PBEsol run on LaPdGeP (P4/nmm), neutral La vacancy (V_La), 32-atom simulation cell, with respect to the elemental phases finished: formation energy = 5.3 eV
PBEsol run on Rh₂In₃, (0001)-oriented film, roughly 11 Å in thickness, outermost In sites occupied by Cd finished: density of states within about 0.2 eV of the Fermi level = 0.592 states/eV per atom
PET-OMat-S (machine-learned potential) run on Hf₅TiPdSb (Pmm2) finished: shear modulus (Hill average) = 52.80 GPa, Young's modulus (Hill average) = 137.2 GPa, highest zone-centre vibration of the computed cell = 264.3 cm⁻¹, energy of mixing from Ti6PdSb and Hf6PdSb in the Pm-3 structure = 12.45 meV/atom, Poisson's ratio (Hill average) = 0.299, longitudinal speed of sound in a polycrystal = 3.917 km/s
PBEsol run on Fe₄CoAl₂ (R3̄m), (0001) surface plane, 11.5 Å thick finished: work function = 4.4 eV